Calculated properties

* Al [Fm-3m, no. 225], tensile axis ∥ [221], all other σij = 0: r²SCAN length of the most stretched Al–Al bond at 12.5% tensile strain 3.182 angstrom, length of the most stretched Al–Al bond at 15% tensile strain 3.268 angstrom